Simulation summary

HSE06 hybrid DFT run on α-SnWO4, carriers: holes finished: mh* in the lightest direction (HSE06) = 2.16 mₑ, maximum effective mass of holes over all directions with the HSE06 hybrid functional = 4.20 mₑ, assured DOS mass md* for holes from HSE06 = 4.92 mₑ, hole Fermi surface complexity factor (HSE06) = 2.9, assured valence-band Fermi surface complexity factor Nv*K* from HSE06 = 2.9, min[E_VB1(k) − E_VB2(k)] for the top two valence bands near the VBM (HSE06) = 0.00 eV
HSE06 hybrid DFT run on CdAsP (space group #33), carriers: holes finished: mh* in the lightest direction (HSE06) = 0.38 mₑ, maximum effective mass of holes over all directions with the HSE06 hybrid functional = 0.63 mₑ, assured DOS mass md* for holes from HSE06 = 1.13 mₑ, hole Fermi surface complexity factor (HSE06) = 5.4, assured valence-band Fermi surface complexity factor Nv*K* from HSE06 = 2.5, min[E_VB1(k) − E_VB2(k)] for the top two valence bands near the VBM (HSE06) = 0.00 eV
HSE06 hybrid DFT run on CuGeAsSe (space group #29), carriers: holes finished: mh* in the lightest direction (HSE06) = 0.21 mₑ, maximum effective mass of holes over all directions with the HSE06 hybrid functional = 1.00 mₑ, assured DOS mass md* for holes from HSE06 = 0.41 mₑ, hole Fermi surface complexity factor (HSE06) = 1.0, assured valence-band Fermi surface complexity factor Nv*K* from HSE06 = 1.0, min[E_VB1(k) − E_VB2(k)] for the top two valence bands near the VBM (HSE06) = 0.11 eV
HSE06 hybrid DFT run on Ag2CdGeTeSe3 (space group #1), carriers: holes finished: mh* in the lightest direction (HSE06) = 0.38 mₑ, maximum effective mass of holes over all directions with the HSE06 hybrid functional = 1.06 mₑ, assured DOS mass md* for holes from HSE06 = 0.52 mₑ, hole Fermi surface complexity factor (HSE06) = 0.9, assured valence-band Fermi surface complexity factor Nv*K* from HSE06 = 0.9, min[E_VB1(k) − E_VB2(k)] for the top two valence bands near the VBM (HSE06) = 0.10 eV
HSE06 hybrid DFT run on SrGa2As2 (space group #10), carriers: holes finished: mh* in the lightest direction (HSE06) = 0.18 mₑ, maximum effective mass of holes over all directions with the HSE06 hybrid functional = 1.87 mₑ, assured DOS mass md* for holes from HSE06 = 0.52 mₑ, hole Fermi surface complexity factor (HSE06) = 1.6, assured valence-band Fermi surface complexity factor Nv*K* from HSE06 = 1.6, min[E_VB1(k) − E_VB2(k)] for the top two valence bands near the VBM (HSE06) = 0.40 eV
HSE06 hybrid DFT run on Y2Se3 (space group #206), carriers: holes finished: mh* in the lightest direction (HSE06) = 0.99 mₑ, maximum effective mass of holes over all directions with the HSE06 hybrid functional = 0.99 mₑ, assured DOS mass md* for holes from HSE06 = 1.38 mₑ, hole Fermi surface complexity factor (HSE06) = 1.7, assured valence-band Fermi surface complexity factor Nv*K* from HSE06 = 1.7, min[E_VB1(k) − E_VB2(k)] for the top two valence bands near the VBM (HSE06) = 0.00 eV
HSE06 hybrid DFT run on AgCuMgSiTe4 (space group I-4), carriers: holes finished: mh* in the lightest direction (HSE06) = 0.52 mₑ, maximum effective mass of holes over all directions with the HSE06 hybrid functional = 0.54 mₑ, assured DOS mass md* for holes from HSE06 = 0.53 mₑ, hole Fermi surface complexity factor (HSE06) = 1.0, assured valence-band Fermi surface complexity factor Nv*K* from HSE06 = 1.0, min[E_VB1(k) − E_VB2(k)] for the top two valence bands near the VBM (HSE06) = 0.04 eV
HSE06 hybrid DFT run on HfZr2N4 (space group #62), carriers: holes finished: mh* in the lightest direction (HSE06) = 0.53 mₑ, maximum effective mass of holes over all directions with the HSE06 hybrid functional = 1.70 mₑ, assured DOS mass md* for holes from HSE06 = 0.79 mₑ, hole Fermi surface complexity factor (HSE06) = 1.0, assured valence-band Fermi surface complexity factor Nv*K* from HSE06 = 1.0, min[E_VB1(k) − E_VB2(k)] for the top two valence bands near the VBM (HSE06) = 0.23 eV
HSE06 hybrid DFT run on sulvanite Cu3TaS4, carriers: holes finished: mh* in the lightest direction (HSE06) = 1.02 mₑ, maximum effective mass of holes over all directions with the HSE06 hybrid functional = 1.02 mₑ, assured DOS mass md* for holes from HSE06 = 1.27 mₑ, hole Fermi surface complexity factor (HSE06) = 1.4, assured valence-band Fermi surface complexity factor Nv*K* from HSE06 = 1.4, min[E_VB1(k) − E_VB2(k)] for the top two valence bands near the VBM (HSE06) = 0.04 eV
HSE06 hybrid DFT run on MgZnS2 (space group Pna21), carriers: holes finished: mh* in the lightest direction (HSE06) = 1.44 mₑ, maximum effective mass of holes over all directions with the HSE06 hybrid functional = 1.71 mₑ, assured DOS mass md* for holes from HSE06 = 2.02 mₑ, hole Fermi surface complexity factor (HSE06) = 1.4, assured valence-band Fermi surface complexity factor Nv*K* from HSE06 = 1.4, min[E_VB1(k) − E_VB2(k)] for the top two valence bands near the VBM (HSE06) = 0.00 eV
HSE06 hybrid DFT run on AgCdInS3 (space group #9), carriers: holes finished: mh* in the lightest direction (HSE06) = 0.93 mₑ, maximum effective mass of holes over all directions with the HSE06 hybrid functional = 3.08 mₑ, assured DOS mass md* for holes from HSE06 = 1.53 mₑ, hole Fermi surface complexity factor (HSE06) = 1.2, assured valence-band Fermi surface complexity factor Nv*K* from HSE06 = 1.2, min[E_VB1(k) − E_VB2(k)] for the top two valence bands near the VBM (HSE06) = 0.03 eV
HSE06 hybrid DFT run on Ag2CdSiTe4 (space group I-4), carriers: holes finished: mh* in the lightest direction (HSE06) = 0.50 mₑ, maximum effective mass of holes over all directions with the HSE06 hybrid functional = 0.59 mₑ, assured DOS mass md* for holes from HSE06 = 0.68 mₑ, hole Fermi surface complexity factor (HSE06) = 1.3, assured valence-band Fermi surface complexity factor Nv*K* from HSE06 = 1.3, min[E_VB1(k) − E_VB2(k)] for the top two valence bands near the VBM (HSE06) = 0.01 eV